Calculations on GeSnC (Fdd2) with DFT (r2SCAN) (remark: doubtful: the cells may differ in a second way, such as a distortion that only some of them made, so their differences needn't come from the stated change) yield a DOS near E_F (about ±0.4 eV) of 0.309 states/eV per atom.